[PET-OMAD-S (machine-learned potential)] orthorhombic CuPb₂P₃ (Imm2): bulk modulus = 61 GPa
[HSEsol] tetragonal PtAu (P4/mmm), superlattice with 1/1 periodicity: density of states within about 0.4 eV of the Fermi level = 0.547 states/eV per atom
[MACE-MPA-0 (machine-learned potential)] Hf3TiIn (Imm2): shear modulus (Hill average) = 39.77 GPa, Young's modulus (Hill average) = 105.9 GPa, Poisson's ratio (Hill average) = 0.331, longitudinal speed of sound in a polycrystal = 3.800 km/s, transverse speed of sound in a polycrystal = 1.909 km/s, elastic Debye temperature = 230.1 K
[HSE06] tetragonal Y₃PdGa₂ (P4/mmm): density of states within about 0.2 eV of the Fermi level = 0.347 states/eV per atom
[r²SCAN+rVV10] orthorhombic ordered BeHg₀.₅Zn₀.₅Te₂ (Pmm2) (remark: doubtful): hole mass (harmonic mean over directions) = 0.274 m_e
[r2SCAN] In2Al2NAs3 (P3m1), on the lattice of In2Al2NP3: lowest optical phonon at the zone centre (negative if imaginary) = 36.16 cm⁻¹
[HISS+SOC] Pt3Pb (Pm-3m), on the lattice of Pt3Al (remark: without LO-TO splitting): highest zone-center phonon = 233 cm⁻¹
[r2SCAN] Ti3Mn (Immm), at 6 GPa: lowest optical phonon at the zone centre (negative if imaginary) = 98.24 cm⁻¹